Calculated properties

Within HSE06-D3(BJ)//r2SCAN+rVV10, the reaction Al* + 3 F* + H2O(g) → Al vacancy + AlF2(OH)(g) + HF(g) at a top Al atom (originally bonded to 6 F) on α-AlF3(01-12) at its sixfold site (1.92 nm² cell) (remark: r2SCAN+rVV10 missed its lab check on which materials etch) is found to have an overall ΔE per removed atom of 5.73 eV.